Simulation summary

According to vdW-DF-cx, TiTaCu2 (P-6m2) has a D(E) averaged from about 0.2 eV below to about 0.2 eV above EF of 1.018 states/eV per atom and an average electron speed at the Fermi level of 2.664 10⁵ m/s.

According to r²SCAN, NaCl-type CHf (under an applied pressure of 16 GPa) has a D(E) averaged from about 0.2 eV below to about 0.2 eV above EF of 0.122 states/eV per atom, an unscreened plasma energy averaged over polarisation directions of 3.693 eV and a direction-averaged ρλ of 27.35 10⁻¹⁶ Ω m².

At the GGA-PBE level, AlB2-type ZrB2 (P6/mmm) (+1.6% uniaxial strain along [11-20]) shows a D(E) averaged from about 0.2 eV below to about 0.2 eV above EF of 0.102 states/eV per atom, a strain energy per atom of 4.147 meV per atom and a uniaxial normal stress (compression negative) of 8.175 GPa.

At the LAK level, rhombohedral Ni₃S₂ shows a D(E) averaged from about 0.2 eV below to about 0.2 eV above EF of 0.400 states/eV per atom.